Simulation summary

1. rearranged OH-terminated amorphous InGaZnO4 after adsorption of 6.9 HF/nm², removal of one surface atom as ZnF2(g), 1.16 nm² surface cell: r2SCAN+rVV10 (remark: not checked against measurements; a rebuilt layer, which a real surface needn't reach; an upper bound; one patch of a glass that a learned potential made) removal energy at the easiest site found, with any ligands taken from the surface 3.43 eV
2. amorphous SiO2 surface model (OH coverage = 4.1 nm⁻²), band of the antisymmetric C-H stretch of CH3 bonded to Si (2 modes per cell) at the reacting site after the step O-H* + SiMe2(NMe2)2 → O-SiMe(NMe2)2* + CH4, cell area 1.5 nm²: rev-vdW-DF2 (remark: one small patch, and a learned potential made the glass; the product may have lower forms) average length of the bonds undergoing the stretching vibration 1.102 angstrom